{"compound": "N at the coincidence interface of Cu(111) with two sheets of graphene", "system": "one solute atom in 0.66 nm², cells matched 12:13 at the surfaces, in-plane twist 16.1°, graphene strains -1.5% and -1.5%", "method": "r2SCAN+rVV10", "remark": "not checked against measurements; an idealized interface, with no sites tried inside the graphene", "solute binding energy at the most stable site relative to an interstitial site in bulk Cu, negative if bound [eV]": -0.54}
{"compound": "amorphous gallium zinc oxide (2:1 Ga:Zn) with one O replaced by N", "system": "charge state q = 0, N with Ga neighbors at 1.89 Å, 1.90 Å and 1.93 Å", "method": "r²SCAN", "remark": "a learned potential made the glass", "Bader charge of that N [e]": -1.17}
{"compound": "monoclinic hafnium oxide", "system": "P(O), O site surrounded by 3 Hf atoms averaging 2.08 Å away, m_tot(q = 0) = 1 μB, m_tot(q = -1) = 0 μB", "method": "HISS + one-dimensional multiphonon theory with HSE06 coupling", "remark": "one charge is never the lowest (negative U); such values missed their lab check badly, and real capture can be far faster", "direct multiphonon-emission cross section for conduction-band electron capture at 300 K, q = 0 [cm²]": 1.4e-21}
{"compound": "hexagonal 2H-WS2 (P63/mmc) with S sites 1.56% occupied by N (5.7×10²⁰ dopants/cm³)", "system": "layered crystal in bulk form, neutral dopant superlattice, r2SCAN+rVV10 cell parameters of the undoped host, SOC excluded", "method": "TASK on r2SCAN+rVV10 geometries", "remark": "not checked against measurements", "free-hole-to-acceptor ratio p/NA": 1}
{"compound": "HfF4(100) with one added HfF4 unit", "system": "ligand transfer F* + Hhfac → hfac* + HF, which hands hfac to the added Hf atom (originally bonded to 6 F), 1.52 nm² cell", "method": "r2SCAN+rVV10", "net Bader charge on the reacting Hf atom at the saddle point [e]": 2.90, "net Bader charge on the reacting F atom at the saddle point [e]": -0.75, "net Bader charge on the reacting H atom at the saddle point [e]": 0.78}
{"compound": "amorphous indium gallium oxide with an atomic In:Ga ratio of 3:1", "system": "O atom (of a hydroxyl; neighbours In at 2.08 Å (which has 5 O), In at 2.19 Å (6 O); H at 0.970 Å; 0.97 Å from the defect) at interstitial H (charge +1; as a hydroxyl; nearest metals In at 2.6 Å, In at 2.6 Å, Ga at 2.8 Å, In at 2.8 Å and In at 3.2 Å)", "method": "r2SCAN with half a core hole", "remark": "such values missed their lab check; a learned potential made the glass; includes a lasting rearrangement of the glass", "oxygen K-edge absorption threshold shift ΔE relative to the same atom in the absence of the defect [eV]": 2.09, "ΔE_centroid (O K-edge XAS, relative to the same atom without the defect) [eV]": 1.32}
{"compound": "amorphous indium zinc oxide with an atomic In:Zn ratio of 1:1", "system": "O atom (neighbours Zn at 1.92 Å (which has 4 O), Zn at 1.95 Å (5 O), Zn at 1.98 Å (4 O), In at 2.09 Å (5 O)), defect-free quenched configuration #3, spectral broadening 1 eV, measured ZnO peak used as the energy calibration standard", "method": "LAK with a full core hole on r2SCAN geometries", "remark": "not checked against measurements; a learned potential made the glass", "absorption cross-section at the only O K-edge peak [Mb]": 1.05}
{"compound": "gaseous Ru(CO)3(PF3)", "system": "name: tricarbonyl(trifluorophosphine)ruthenium", "method": "ωB97X-D3(BJ)", "minimum center–ligand bond length r(Ru–C) [Å]": 1.907, "longest centre–ligand distance r_max(Ru–C) [Å]": 1.946, "R_Ru–P [Å]": 2.172, "minimum bond angle θ(C–Ru–C) [°]": 92, "largest angle subtended at Ru by two C atoms [°]": 174, "smallest ∠(C–Ru–P) [°]": 91}
{"compound": "ZrTiTe4", "space_group": "P2/m", "system": "r2SCAN structure, axes b < c < a", "method": "PBEsol + Boltzmann transport with a constant mean free path", "remark": "the same calculation in r2SCAN missed its lab check; without dispersion, so weakly bound layers or chains may lie too far apart; so anisotropic that a polycrystal's value can lie far from the mean", "295 K ordinary Hall coeff. (low field, avg. over directions, − for electrons, + for holes) [×10⁻¹⁰ m³/C]": -4.23}
{"compound": "H-covered Si(001)-2×1 with unrebonded SB steps", "system": "reaction Ge2H6(g) + H* → GeH3* + GeH4(g) (exchange with a surface group; the molecule's Ge atom gives one of its own H atoms to the leaving group, and takes the surface's) at a surface Si atom at a step's edge, 4.73 nm² cell", "method": "RPBE//r2SCAN+rVV10", "remark": "not checked against measurements", "adsorption energy prior to reaction, negative for binding [eV]": 0.23, "energy of the separated products relative to the separated reactants [eV]": 0.35, "E(adsorbed products) − E(separated reactants), before desorption [eV]": 0.50, "product desorption energy [eV]": -0.15}
{"compound": "zinc blende GaN with Ca on 12.5% of the cation sites and Ti on 12.5% of the cation sites", "system": "stress-free, one quasi-random Ga36Ca6Ti6N48 cell", "method": "LDA", "remark": "not checked against measurements", "unit-cell dimension a [Å]": 4.552}
{"compound": "gas-phase dissociative electron attachment e⁻ + iPrOH → iPr⁻ + OH", "system": "parent molecule: isopropanol", "method": "CCSD(T)//ωB97X-D3(BJ)", "remark": "not checked against measurements", "0 K thermochemical threshold energy [eV]": 4.25}